Calculated properties

When LaTaO$_4$ (lanthanum orthotantalate) in Cmc2$_1$ is calculated with DFT (PBEsol), the min. optical phonon freq. at Γ (imag. as negative) is 55.46 cm^-1.
We ran rev-vdW-DF2 on Li$_2$PtCa in P4/mmm (using the CaPtAu$_2$ cell parameters) and found that its min. optical phonon freq. at Γ (imag. as negative) is 29.18 cm^-1.
We ran MACE-MPA-0 (machine-learned potential) on AlGa$_5$P$_4$Sb$_2$ in Pmm2 ((001) in-plane biaxial strain of +0.75%) and found that its min. optical phonon freq. at Γ (imag. as negative) is 52.87 cm^-1.
We ran DFT (PBEsol) on InRuZr$_2$ in P4/mmm (external pressure of 8 GPa) and found that its min. optical phonon freq. at Γ (imag. as negative) is 96.34 cm^-1.
We ran HSE06 hybrid DFT on Zr2GaC in R3m and found that its min. optical phonon freq. at Γ (imag. as negative) is 104.4 cm^-1.
We ran DFT (PBEsol) on Zn$_2$Mg$_3$Se$_5$ in I$\bar{4}$m2 ([110] axis strained uniaxially by +2%) and found that its min. optical phonon freq. at Γ (imag. as negative) is 46.08 cm^-1, its direction-averaged optical dielectric constant is 5.690 and its static refractive index n(0) averaged over directions is 2.385.
We ran DFT (PBEsol) on BaOsRuO6 in P312 (remark: doubtful) and found that its min. optical phonon freq. at Γ (imag. as negative) is 74.89 cm^-1.
When AlGa$_2$TlAs$_4$ in I$\bar{4}$2m is calculated with BEEF-vdW, the min. optical phonon freq. at Γ (imag. as negative) is 52.81 cm^-1.